{"compound": "Er2 Mg3 Ru1", "space_group": "No. 123", "method": "r²SCAN+rVV10, for its lowest face", "surface energy [J/m^2]": 0.89, "work function [eV]": 3.31}
{"compound": "Ga1 Y1 Zr1", "space_group": "No. 139", "method": "r²SCAN, for its lowest face", "surface energy [J/m^2]": 0.87, "work function [eV]": 2.91}
{"compound": "delta-AuSn", "method": "r²SCAN, for its lowest face", "surface energy [J/m^2]": 0.62, "work function [eV]": 4.31}
{"compound": "Al1 B6 V2", "space_group": "No. 191", "method": "r²SCAN, for its lowest face", "surface energy [J/m^2]": 1.44, "work function [eV]": 4.86}
{"compound": "Hf1 N2 Y1", "space_group": "No. 166", "method": "r²SCAN+rVV10, for its lowest face", "surface energy [J/m^2]": 1.68, "work function [eV]": 1.69}